DFT results

Crystal	Symmetry	Theory	Density of states within about 0.4 eV of the Fermi energy [states/eV per atom]
orthorhombic TiCo2RuSi8	Pmmm	DFT (LDA)	0.369